Computed values

At the r2SCAN level, the (10-10) surface of Cu3Sn (space group P63/mmc) (ending in Sn over Cu) shows an outward displacement of the outermost Sn atoms relative to the slab centre of 0.08 angstrom.

According to r2SCAN with HSE06 band edges, V_O in orthorhombic aluminum molybdate (Wyckoff position 8d at (0.24, 0.18, 0.49)) has a trap level Et − Ev (2+/+) of 2.69 eV, a trap depth Ec − Et (2+/+) of 2.60 eV, a trap level Et − Ev (+/0) of 4.30 eV and a trap depth Ec − Et (+/0) of 0.98 eV.

At the HSE06 level, a random alloy of Ta0.25V1.75O5 (space group C2/c) shows a calculated bandgap of 2.85 eV.

According to r2SCAN+rVV10 with HSE06 band edges, F_S in Ba2P2S6 (barium hexathiohypodiphosphate) (space group P21/c) (crystallographic site 4e at (0.14, 0.21, 0.96), synthesis conditions most favoring the defect) (remark: further charges may be stable) has a formation energy in the +1 charge state with the Fermi level at the valence band maximum of -0.63 eV and a formation energy in the -1 charge state with the Fermi level at the valence band maximum of 3.59 eV.

At the r2SCAN+rVV10 with HSE06 band edges level, V_Cs in CsAgHfTe3 (space group P21/m) shows a trap level Et − Ev (0/-) of 0.03 eV and a trap depth Ec − Et (0/-) of 0.74 eV.

According to r2SCAN+rVV10 with HSE06 band edges, N_Te in HgCdTe2 (space group Pmn21) (Wyckoff site 2a, (x, y, z) = (0, 0.42, 0.87), atomic chemical potentials minimizing the defect formation energy) has a formation energy in the +1 charge state with the Fermi level at the valence band maximum of 4.40 eV, a formation energy in the 0 charge state with the Fermi level at the valence band maximum of 4.03 eV and a formation energy in the -1 charge state with the Fermi level at the valence band maximum of 4.06 eV.

According to PBE0, the (Al_Zn–F_i) defect complex in InGaZnO4 (IGZO) (space group P2/m) (long-range-ordered alloy) (remark: the host may rearrange around Al_Zn–F_i(+1); F_i can rearrange into a lower defect) has a binding energy (energy cost of separating the pair) for Al_Zn^{+} + F_i^{0} ⇌ (Al_Zn-F_i)^{+} of 0.34 eV.

At the HSE06 level, a statistically disordered mixed crystal of CaAl0.4Ga3.6O7 (space group C2/c) shows a calculated electronic band gap Eg with SOC included of 4.59 eV and a calculated Eg bowing factor of 0.20 eV.

At the HSE06 level, Mg vacancy in Mg3P2 (space group Ia-3) (remark: further charges may be stable) shows a trap level Et − Ev (4+/2+) of 0.53 eV, a trap depth Ec − Et (4+/2+) of 1.71 eV, a trap level Et − Ev (2+/-) of 0.61 eV, a trap depth Ec − Et (2+/-) of 1.63 eV, a trap level Et − Ev (-/2-) of 0.82 eV and a trap depth Ec − Et (-/2-) of 1.42 eV.

According to HSE06, a Ruddlesden-Popper SrLa2Al2O7(101) slab (top layer AlO, then O, from the bulk band edges) has a conduction band minimum below the vacuum level of 2.31 eV.

At the r2SCAN level, the (001) surface of SrCu2O3 (space group Cmmm) (ending in half a plane of Sr over Cu2O3, from the bulk band edges) shows an ionization energy of 2.02 eV.

At the r2SCAN level, Cu3PSe3S (space group Cm) shows a calculated direct band gap of 0.52 eV.